Calculated properties

C (space group Fd-3m), Fe on C's site, neutral / HSE06 (partly with r2SCAN force constants) + T-matrix (remark: not checked against measurements; from a small supercell, whose images affect the defect strongly) / lowest resonant phonon-scattering frequency, sharp or broad, from the scattering phase shifts 8.8 THz
4H-SiC (space group P6_3mc, no. 186), complex of F in an interstitial position and a vanadium-on-Si substitution, 4H polytype, charge +1, spin 1/2, on the quasi-cubic site of Si, about C1 symmetry, nucleus: Si with 4 C at 1.82 to 1.97 Å and 1 V at 2.57 Å, 2.57 Å from the atom with the most spin / r2SCAN on HSE06 geometries / net unpaired spin inside the atomic Voronoi polyhedron 0.016 electrons
sapphire (Al2O3), complex of a La-on-Al substitution and a C-on-O substitution, charge +1, spin 1/2, about C1 symmetry, nucleus: Al with 6 O at 1.83 to 2.03 Å, 2.53 Å from the atom with the most spin / PBEsol on HSE06 geometries (remark: this charge is never the stable one; the isotropic part lacks core polarization) / isotropic hyperfine parameter a for ²⁷Al 21.1 MHz / ²⁷Al anisotropic hyperfine constant b (A∥ = a + 2b) 1.53 MHz
bare (111)-oriented nickel surface, ordered monolayer of the thiol C12H26S (R-SH → RS* + ½ H2, R = dodecyl), 2-molecule cell, 5.5 molecules/nm² / optB88-vdW on rev-vdW-DF2 geometries (remark: not checked against measurements; uncertain by about 0.2 μB; not fully relaxed) / coating-induced spin moment change of the ferromagnetic slab -0.3 μB per molecule
bare InP(110) surface, surface P atom (bonded to 3 In, and to O of the adsorbate; 0.2 Å below the adsorbate-free surface's top heavy atom) beside reacted H2O2 (split into O (on P) and H2O (on In)), surface coverage 0.68 nm⁻² / r2SCAN ΔSCF on r2SCAN+rVV10 geometries (remark: its lab check passed, but had no case like this; other products may be lower) / P 2p3/2 binding energy (referenced to the vacuum level of the adsorbate-free surface, calibrated to one measured line) 134.80 eV / ΔBE(P 2p3/2) vs. the substrate peak 1.48 eV / initial-state component of the P 2p3/2 binding energy shift with respect to the substrate line 1.10 eV / final-state (screening) contribution to the P 2p3/2 binding energy shift from the substrate line 0.38 eV
amorphous Al2O3 film on amorphous InGaZnO4, added F atom (bonded to 1 Al at 1.81 Å and 1 Ga at 1.91 Å with an angle of 120°; 0.9 Å into the amorphous Al2O3 from the interface) at an O vacancy with added F (charge +1; 0.9 Å into the amorphous Al2O3 from the interface) in a stack / DFT-HSE06 (remark: one small model of the interface; includes a wider rearrangement of the stack; atoms move off their sites) / F IAO charge (ground state) -0.48 e
Rh(acac)3* → Rh(CH3C(O)CHC(CH2)O)(acac)2* + H* step on rhodium (111) bearing 3.2 adsorbed C2H5 per nm², 1.57 nm² cell, acac: acetylacetonate / harmonic transition-state theory on rev-vdW-DF2 (remark: this method missed its lab check on clean surfaces' barriers; may be too fast, as any rise to the separated fragments isn't counted) / lg(k_fwd/s⁻¹) at 200 °C 9.1 / lg(k_fwd/s⁻¹) at 300 °C 9.8 / lg(k_fwd/s⁻¹) at 400 °C 10.3
polar orthorhombic (Pca21) ZrO2 with Gd on 12.5% of the cation sites and F on 6.25% of the anion sites, stress-free, one quasi-random Zr28Gd4O60F4 cell, lowest unconstrained path found for polarization reversal in 32 formula units / HSE06 on r2SCAN+rVV10 geometries (remark: 4f levels left out) / theoretical VBM–CBM gap (at the transition state) 5.6 eV
amorphous mixed oxide of indium, gallium and zinc in the atomic proportions 3:2:1, O atom (bonded to 2 In, 1 Ga and 1 Zn; 3.55 Å from the defect) at interstitial H (charge -1; as H on metal; nearest metals Ga at 1.7 Å, In at 2.1 Å, In at 2.1 Å, In at 2.9 Å and Ga at 3.2 Å) / DFT-r2SCAN (remark: such values missed their lab check; a learned potential made the glass; usually not the lowest form at this charge) / ¹⁷O quadrupolar coupling constant C_Q 2.76 MHz / quadrupolar asymmetry parameter ηQ 0.72
OH-terminated α-cristobalite SiO2(101), 4.9 single SiOH/nm², reaction O-SiMe(OMe)2* + O3 → O-Si(OMe)2(OOOMe)* (oxidant's insertion; following O-H* + SiMe(OMe)3 → O-SiMe(OMe)2* + MeOH; the grafted Si is bonded to one O of the surface), 1.63 nm² simulation cell / r2SCAN+rVV10 (remark: not checked against measurements) / E_ads of the unreacted molecule (negative = bound) -0.30 eV
the reaction SiBr2I* → SiBrI* + Br* on Si-terminated ZrSi2(021) (axes c < a < b) / r2SCAN+rVV10//rev-vdW-DF2 (remark: the same calculation in rev-vdW-DF2 missed its lab check; the saddle is mainly another motion than the bond's breaking) / ETS − EIS, with the adsorbed reactant as initial state 0.34 eV
anatase TiO2 (space group I4_1/amd, no. 141), Y-on-Ti substitution, total spin moment of 1 μB in the 0 charge state and 0 μB in the -1 charge state / DFT-HSE06 (remark: the same atoms are lower as another defect) / trap level Et − Ev (0/-1) 0.98 eV / trap depth Ec − Et (0/-1) 2.70 eV
In-Ga-O in the amorphous phase (In:Ga at. ratio 2:1), O atom (bonded to 2 In and 1 Ga; 3.71 Å from the defect) at interstitial H (charge +1; as a hydroxyl; nearest metals In at 2.6 Å, Ga at 2.6 Å, In at 2.7 Å, In at 2.8 Å and In at 3.5 Å) / HSE06 on r2SCAN geometries (remark: such values missed their lab check; a learned potential made the glass) / ¹⁷O quadrupolar coupling constant C_Q 6.04 MHz
tetragonal SrTiO3 (space group I4/mcm, no. 140), Zn-on-Ti substitution, charge -1, spin 1/2, about C1 symmetry, nucleus: O with 1 Ti at 1.83 Å, 1 Zn at 2.06 Å and 3 Sr at 2.60 to 2.81 Å, 3.04 Å from the atom with the most spin / r2SCAN on HSE06 geometries (remark: this charge is never the stable one; some of the distortion may be the host's own; in a test radical the isotropic part was over 25% off the all-electron value) / isotropic ¹⁷O HFCC -6.08 MHz / ¹⁷O dipolar hyperfine coupling T (A∥ = a_iso + 2T) -3.84 MHz
ordered Hf0.5Zr0.5O2 (space group Pc, no. 7), complex of a W-on-Hf substitution and a Ga-on-Hf substitution, polar orthorhombic phase, Hf and Zr in alternate (001) planes, charge -2, spin 3/2, about C1 symmetry, nucleus: Ga with 6 O at 1.93 to 2.19 Å, part of the defect, 3.52 Å from the atom with the most spin / r2SCAN on HSE06 geometries / net unpaired spin inside the atomic Voronoi polyhedron 0.007 electrons
HfO2 (amorphous, 6.7 surface OH per nm²), surface Hf atom (bonded to 6 O, and to Cl of the adsorbate; 1.4 Å below the adsorbate-free surface's top heavy atom) beside intact adsorbed SiMe2Cl2, surface coverage 0.84 nm⁻² / PBEsol ΔSCF on r2SCAN+rVV10 geometries (remark: its lab check passed, but had no case like this; one small patch, and a learned potential made the glass; at best metastable, as a reacted form is lower; a bond of the surface opens; less sure for a transition metal in a compound) / ΔBE(Hf 4f7/2) vs. the substrate peak 0.64 eV
CH3CH2OH* → CH3CH2O* + H* on Ru(0001) with 1.9 chd per nm², 1.59 nm² cell, chd: 1,3-cyclohexadiene / optB88-vdW//rev-vdW-DF2 (remark: the same calculation in rev-vdW-DF2 missed its lab check on clean surfaces' barriers; any barrier to entering the layer is left out) / transition-state level on the energy profile, with the gas-phase reactant as zero -0.23 eV
reaction Al(CH3)3(g) + 1/4 [CuCl]4(g) → Cu(s) + Al(CH3)2Cl(g) + CH3(g) / optB88-vdW//rev-vdW-DF2 (remark: this method missed its lab check, putting depositions too far uphill) / reaction energy (electronic) 0.45 eV / Gibbs reaction energy at 200 °C, all gases at 1 bar each -0.08 eV / Gibbs reaction energy at 300 °C, all gases at 1 bar each -0.18 eV / Gibbs reaction energy at 400 °C, all gases at 1 bar each -0.27 eV
amorphous In-Ga-Zn oxide (In:Ga:Zn = 3:1:1), Ga atom (bonded to 5 O; 3.74 Å from the defect) at an O vacancy with one H 3.6 Å away (charge -1; as H on metal; the missing O was bonded to 3 In; the metals nearest to the vacant site are Ga at 1.7 Å, In at 1.7 Å, In at 2.3 Å, In at 3.1 Å and In at 3.1 Å) / LAK on r2SCAN geometries (remark: such values missed their lab check; a learned potential made the glass; it may ionize in a larger cell; metals trap two of the electrons, and in HSE06 such forms are almost never as stable as charge +1; the sign means little, as η is near 1) / C_Q (e²qQ/h) of ⁷¹Ga -17.4 MHz
SiO2/Si(001) stack, O atom (bonded to 2 Si at 1.63 to 1.64 Å with an angle of 149°; 1.6 Å from the defect's centre; 0.7 Å into the Si from the interface) at a Si dangling bond (backed by two Si and one O) (charge 0; spin moment 1 μB; 1.3 Å into the Si from the interface) in a stack / PBEsol ΔSCF on HSE06 geometries (remark: atoms' shifts narrowly missed their lab check; one small model of the interface; the mean of any spin-split line; includes this model's interface dipole) / oxygen 1s binding energy minus its average over the interior of the amorphous SiO2 lacking the defect -1.52 eV
amorphous InGaZnO4 of low density (5.24 g/cm³), In atom (neighbours O at 2.09, 2.10, 2.15, 2.18 and 2.22 Å; nearest metal Zn at 3.21 Å; 3.49 Å from the defect) at an O vacancy with one H 4.1 Å away (charge 0; as H on metal; the missing O was bonded to 2 In and 1 Zn; the metals nearest to the vacant site are In at 1.8 Å, In at 1.9 Å, Zn at 2.2 Å, Zn at 2.5 Å and In at 3.5 Å) / DFT-r2SCAN (remark: a learned potential made the glass; this form is never the stable one in HSE06) / integrated s spin density within the atom's PAW sphere 0.002 electrons / p-projected spin density integrated over the atomic PAW sphere 0.000 electrons / d spin density integrated over the atom's PAW sphere 0.000 electrons
diamond cubic Si (space group Fd-3m), Au on Si's site next to Te on Si's site, charge -1, atom: Te with 3 Si at 2.57 Å and 1 Au at 2.71 Å, part of the defect / PBEsol ΔSCF on r2SCAN geometries (remark: such values missed their lab check, which had only other elements; one k-point can split like atoms by about 0.3 eV; less sure, as charge may have moved towards the hole) / Te 3d core-level binding energy shift relative to substitutional Te on the Si site in charge state +2 -1.28 eV
the reaction HCHO* → CH2* + O* on Mo(110) precovered with 2.9 (CH3)3CN per nm², 1.75 nm² cell / rev-vdW-DF2 (remark: not checked against measurements) / reaction energy at infinite separation of the adsorbed species -1.72 eV
[Fe(C4H2O4)(H2O)4]⁺ dissolved in water, octahedral, sextet, ligand bound by 2 carboxyl O; ligand, in any protonation state: maleate / B3LYP-D4/C-PCM with no outer waters / highest harmonic frequency 3811 cm-1